First-principles data

Calculations on a WSe2–MoSe2 bilayer stacked AbA–CbC with the upper MoSe2 layer rotated in plane by 180° (stacking listed bottom to top, anions in uppercase, layers strained to a common in-plane lattice constant) with optB86b-vdW (remark: not checked against measurements) yield a calculated energy gap of 1.31 eV. With LDA, we obtain for polar orthorhombic (Pca21) HfO2 with Sm on 12.5% of the cation sites and compensating vacancies on 3.12% of the O sites (0 GPa, Hf28Sm4O62 quasirandom supercell, single configuration) (remark: not checked against measurements; 4f levels left out) a calculated energy gap (counting any defect levels) of 3.77 eV. Calculations on P42/nmc tetragonal Hf0.5Zr0.5O2 containing 3.12% yttrium and 3.12% tantalum on the metal sites (0 GPa, Hf15Zr15YTaO64 quasirandom supercell, single configuration) with HSE06 on r2SCAN+rVV10 geometries (remark: not checked against measurements) yield a calculated energy gap (counting any defect levels) of 5.59 eV. With HSE06 on r2SCAN+rVV10 geometries, we obtain for perovskite LaAlO3 ((001) film at -3% biaxial strain, space group I4/mcm) (remark: not checked against measurements) a calculated energy gap of 4.40 eV. With G0W0@PBEsol on r2SCAN+rVV10 geometries, we obtain for rock-salt MgO ((001) film clamped to the lattice of NbN, space group I4/mmm) (remark: not checked against measurements) a calculated energy gap of 6.80 eV. With LDA, we obtain for anatase-phase TiO2 with 4 Al substituted for Ti and 2 O atoms removed in a cell of 16 formula units (lowest-energy config. found, stress = 0, SG P-1) (remark: not checked against measurements; a lower form of the anatase cell exists) a calculated energy gap of 2.99 eV. Calculations on polar orthorhombic ZrO2 (space group 29) with a cation-site Ge fraction of 6.25% (0% biaxial strain relative to the polar phase's (111) plane, lowest-energy orientation for this phase, one Zr30Ge2O64 SQS cell) with HSE06 on r2SCAN+rVV10 geometries (remark: not checked against measurements) yield a calculated energy gap (counting any defect levels) of 5.45 eV. Calculations on tetragonal (P42/nmc) HfO2 with Er on 18.8% of the cation sites and compensating vacancies on 4.69% of the O sites (stress-free, one quasi-random Hf26Er6O61 cell) with HSE06 (remark: not checked against measurements; the tetragonal cell is distorted, and is tetragonal only on average; nearer to cubic than to tetragonal; 4f levels left out) yield a calculated energy gap (counting any defect levels) of 5.91 eV. With PBEsol, we obtain for wurtzite ZnO doped with 8.33% Sr on the cation sites (0 GPa, Zn44Sr4O48 quasirandom supercell, single configuration) (remark: the same calculation in HSE06 missed its lab check) a calculated energy gap (counting any defect levels) of 0.92 eV. Calculations on polar orthorhombic (Pca21) Hf0.5Zr0.5O2 with Y on 12.5% of the cation sites and compensating vacancies on 3.12% of the O sites (film orientation (111), -2% biaxial strain, Hf14Zr14Y4O62 simulation cell, one quasi-random structure) with r2SCAN+rVV10 (remark: not checked against measurements) yield a calculated energy gap (counting any defect levels) of 4.24 eV. Calculations on wurtzite GaN doped with 8.33% La on the cation sites (Ga44La4N48 SQS (one configuration), (0001) film strained biaxially by -2%, homogeneous +P to -P or reverse switching through the layered hexagonal structure) with HSE06 on r2SCAN+rVV10 geometries yield a calculated energy gap (at the transition state) of 2.27 eV. With HSE06 on r2SCAN+rVV10 geometries, we obtain for SrSnO3 adopting a defect-pyrochlore lattice (stress-free, space group Fd-3m) (remark: not checked against measurements; the defect-pyrochlore cell's phonons weren't tested) a calculated energy gap of 1.23 eV. With HSE06 on r2SCAN+rVV10 geometries, we obtain for antipolar orthorhombic (Pbca) ZrO2 with Ba on 3.12% of the cation sites and compensating vacancies on 1.56% of the O sites (clamped to the polar phase's (111) plane at 0% biaxial strain, in its own lowest orientation, one quasi-random Zr31BaO63 cell) (remark: not checked against measurements) a calculated energy gap (counting any defect levels) of 5.34 eV. Calculations on wurtzite AlN with Sc on 33.3% of the cation sites, with the dopants filling adjacent basal planes in turn (stress-free, Al32Sc16N48 cell, uniform polarization reversal through the layered hexagonal structure) with HSE06 on r2SCAN+rVV10 geometries yield a calculated energy gap (at the transition state) of 3.72 eV. Calculations on polar orthorhombic (Pca21) ZrO2 with Sr on 3.12% of the cation sites and compensating vacancies on 1.56% of the O sites (-3% biaxial strain relative to the polar phase's (111) plane, lowest-energy orientation for this phase, one Zr31SrO63 SQS cell) with r2SCAN (remark: not checked against measurements) yield a calculated energy gap (counting any defect levels) of 4.01 eV. With PBEsol, we obtain for Hf0.5Zr0.5O2:La,Y (P21/c monoclinic), La on 3.12% and Y on 3.12% of cation sites, compensating vacancies on 1.56% of O sites (0 GPa, Hf15Zr15LaYO63 quasirandom supercell, single configuration) (remark: not checked against measurements) a calculated energy gap (counting any defect levels) of 3.53 eV. With HSE06 on r2SCAN+rVV10 geometries, we obtain for Yb-doped antipolar orthorhombic Pbca HfO2 with 6.25% Yb on the cation sites and 1.56% charge-compensating O vacancies on the O sites (0 GPa, Hf30Yb2O63 quasirandom supercell, single configuration) (remark: not checked against measurements; 4f levels left out) a calculated energy gap (counting any defect levels) of 5.05 eV. Calculations on wurtzite Ga0.75Sc0.25N doped with 2.08% In on the cation sites (0 GPa, Ga35Sc12InN48 quasirandom supercell, single configuration) with HSE06 on r2SCAN+rVV10 geometries (remark: this method missed its lab check) yield a calculated energy gap (counting any defect levels) of 3.57 eV. With HSE06 on r2SCAN+rVV10 geometries, we obtain for cation-deficient wurtzite ZnO with 2.08% of cation sites vacant to compensate Ti on 2.08% of cation sites (stress-free, one Zn46TiO48 SQS, homogeneous ferroelectric reversal along the path through the layered-hexagonal nonpolar reference) a calculated energy gap (at the transition state) of 2.56 eV. Calculations on tetragonal (P42/nmc) ZrO2 with Y on 3.12% of the cation sites and Nb on 3.12% of the cation sites (stress-free, one quasi-random Zr30YNbO64 cell) with HSE06 on r2SCAN+rVV10 geometries (remark: not checked against measurements) yield a calculated energy gap (counting any defect levels) of 4.98 eV. Calculations on polar orthorhombic (Pca21) ZrO2 with Fe on 6.25% of the cation sites and compensating vacancies on 1.56% of the O sites (stress-free, one quasi-random Zr30Fe2O63 cell, lowest unconstrained path found for polarization reversal in 32 formula units) with HSE06 on r2SCAN+rVV10 geometries yield a calculated energy gap (at the transition state) of 3.89 eV. With r2SCAN, we obtain for wurtzite Al0.75Sc0.25N doped with 16.7% Ga on the cation sites (film orientation (0001), +1% biaxial strain, Al28Sc12Ga8N48 simulation cell, one quasi-random structure) (remark: the same calculation in HSE06 missed its lab check) a calculated energy gap (counting any defect levels) of 3.76 eV. With HSE06, we obtain for monoclinic (P21/c) HfO2 with Al on 6.25% of the cation sites and V on 6.25% of the cation sites (stress-free, one quasi-random Hf28Al2V2O64 cell) (remark: not checked against measurements) a calculated energy gap (counting any defect levels) of 3.54 eV. With r2SCAN+rVV10, we obtain for a 180° ferroelectric domain wall lying in the (31-40) plane of wurtzite GaP (IDB*, kink density 1 per 3.5 cells, wall displacement via kink migration, ε_xx = ε_yy = -3% with z along the polar axis) (remark: not checked against measurements; small changes of the gap are unreliable) a calculated energy gap (of a single domain, on the supercell's k-mesh) of 1.51 eV, a calculated energy gap (with the walls, on the supercell's k-mesh) of 1.50 eV, a VBM position relative to the single-domain VBM of -0.03 eV and a conduction band edge relative to a single domain's of -0.03 eV. Calculations on monoclinic (P21/c) HfO2 with Te on 3.12% of the cation sites (stress-free, one quasi-random Hf31TeO64 cell) with r2SCAN (remark: not checked against measurements) yield a calculated energy gap (counting any defect levels) of 3.85 eV. Calculations on wurtzite AlN doped with 16.7% Y on the cation sites ((0001) film, 0% biaxial strain, one Al40Y8N48 SQS, lowest-barrier unconstrained switching path found, 48 f.u.) with HSE06 on r2SCAN+rVV10 geometries yield a calculated energy gap (at the transition state) of 4.13 eV. With HSE06 on r2SCAN+rVV10 geometries, we obtain for anatase TiO2 with 1 Sn for Ti in 8 formula units ((001) film at 0% biaxial strain, space group P-42m) (remark: not checked against measurements) a calculated energy gap of 3.74 eV. Calculations on polar orthorhombic (Pca21) Hf0.5Zr0.5O2 with Gd on 6.25% of the cation sites and compensating vacancies on 1.56% of the O sites (-1% biaxial strain relative to the polar phase's (111) plane, lowest-energy orientation for this phase, one Hf15Zr15Gd2O63 SQS cell) with HSE06 on r2SCAN+rVV10 geometries (remark: not checked against measurements; 4f levels left out) yield a calculated energy gap (counting any defect levels) of 4.85 eV. With HSE06 on r2SCAN+rVV10 geometries, we obtain for wurtzite GaN with Zn on 16.7% of the cation sites and Si on 16.7% of the cation sites (stress-free, one quasi-random Ga32Zn8Si8N48 cell) (remark: this method missed its lab check) a calculated energy gap (counting any defect levels) of 2.69 eV. With HSE06, we obtain for cation-deficient wurtzite ZnO with 6.25% of cation sites vacant to compensate In on 12.5% of cation sites (0 GPa, Zn39In6O48 quasirandom supercell, single configuration) (remark: this method missed its lab check) a calculated energy gap (counting any defect levels) of 2.19 eV. Calculations on anatase TiO2:Zr (2 Zr_Ti per 8 f.u.) (one SQS supercell relaxed to zero stress, P-1 symmetry) with DD-PBE0 on r2SCAN+rVV10 geometries (remark: not checked against measurements) yield a calculated energy gap of 3.69 eV. Calculations on polar o-Hf0.5Zr0.5O2 co-doped on the cation sublattice with Lu (3.12%) and Ta (3.12%) (0 GPa, Hf15Zr15LuTaO64 quasirandom supercell, single configuration) with HSE06 (remark: not checked against measurements) yield a calculated energy gap (counting any defect levels) of 5.39 eV.